We ran HSE06-D3(BJ)//r²SCAN+rVV10 on the reaction Hf(DME)* + 4 F* → Hf vacancy + HfF4(DME)(g) (DME = 1,2-dimethoxyethane) at a top Hf atom (originally bonded to 6 F; already out on the surface, 6.3 Å from its lattice site) on fluorinated ($\bar{1}$11) surface of monoclinic HfO$_2$ with 18.3 F atoms per nm² (reconstructed surface, 1.31 nm² cell) (remark: not checked against measurements; includes a rearrangement of the surface; the surface has many rebuilt forms, and lower ones may exist; the surface is metastable, as it has a lower form) and found that its energy required for desorption of the etch product is 3.56 eV.